Q: What does r²SCAN+SOC give for La2 P1 Pd6 (0001) (space group R3̄m) (17.0-Å-thick slab)?
A: The density of electronic states g(E) within roughly 0.2 eV on either side of the Fermi level is 0.454 states/eV per atom.

Task: estimate the BEEF-vdW result for C1 In1 Ti1 V1 (112̄0) (space group P6₃mc) (7.6-Å-thick slab).
Answer: density of electronic states g(E) within roughly 0.2 eV on either side of the Fermi level 0.703 states/eV per atom

Q: What does r²SCAN-L give for Ga1 Ir1 Zr4 (100) (space group I422) (16.5-Å-thick slab)?
A: The density of electronic states g(E) within roughly 0.2 eV on either side of the Fermi level is 1.024 states/eV per atom.

Q: What does WC give for Ag5 Au4 (110) (space group I4/mmm) (6.1-Å-thick slab) (remark: doubtful: the k-mesh, or the interpolation on it, may be too coarse)?
A: The density of electronic states g(E) within roughly 0.2 eV on either side of the Fermi level is 0.324 states/eV per atom.

Task: estimate the HSEsol result for the (10-10) surface of Y3PtIn5 (space group P-62m) (12.8 Å film).
Answer: density of electronic states g(E) within roughly 0.2 eV on either side of the Fermi level 0.394 states/eV per atom

Q: What does MS-PBEl give for a thin (010)-oriented layer of In1 Pt5 (around 8 Å thick, {110} surface in the parent cubic setting, substitutional Au on the outermost Pt sites)?
A: The density of electronic states g(E) within roughly 0.2 eV on either side of the Fermi level is 0.655 states/eV per atom.

Task: estimate the r2SCAN result for Cu1 Ga3 In1 (010) (space group P2₁/m) (5.8-Å-thick slab).
Answer: density of electronic states g(E) within roughly 0.2 eV on either side of the Fermi level 0.366 states/eV per atom

Q: What does r2SCAN give for Ir1 Pt3 Sb8 (0001) (space group R3̄) (7.5-Å-thick slab)?
A: The density of electronic states g(E) within roughly 0.2 eV on either side of the Fermi level is 0.542 states/eV per atom.

Task: estimate the LDA result for Ba1 Ga1 Ir1 O6 (space group P312).
Answer: density of electronic states g(E) within roughly 0.2 eV on either side of the Fermi level 0.618 states/eV per atom

Q: What does r²SCAN+SOC give for C2 Mo1 N2 Zr3 (space group Cm)?
A: The density of electronic states g(E) within roughly 0.2 eV on either side of the Fermi level is 0.391 states/eV per atom.

Task: estimate the HSEsol result for Ca2 N2 Rh1 (space group I4/mmm).
Answer: density of electronic states g(E) within roughly 0.2 eV on either side of the Fermi level 0.512 states/eV per atom

Task: estimate the r2SCAN result for the (001) surface of Ba2InTe4 (space group P21/m) (9.3 Å film).
Answer: density of electronic states g(E) within roughly 0.2 eV on either side of the Fermi level 0.070 states/eV per atom

Q: What does vdW-DF3-opt1 give for Hf2 N1 Zn1 (space group R3̄m)?
A: The density of electronic states g(E) within roughly 0.2 eV on either side of the Fermi level is 0.419 states/eV per atom and the mean Fermi speed is 4.352 10⁵ m/s.

Task: estimate the BEEF-vdW result for Ba1 Ge2 Ni1 Sn1 (100) (space group I4mm) (6.9-Å-thick slab).
Answer: density of electronic states g(E) within roughly 0.2 eV on either side of the Fermi level 0.639 states/eV per atom

Task: estimate the r²SCAN+SOC result for Ag1 Au1 Zr2 (space group I4/mmm).
Answer: density of electronic states g(E) within roughly 0.2 eV on either side of the Fermi level 0.999 states/eV per atom and mean Fermi speed 4.943 10⁵ m/s

Task: estimate the r2SCAN result for a (100) film of SrPdAl3 (about 13 Å thick, with Ga for the outermost Al) (remark: doubtful).
Answer: density of electronic states g(E) within roughly 0.2 eV on either side of the Fermi level 0.440 states/eV per atom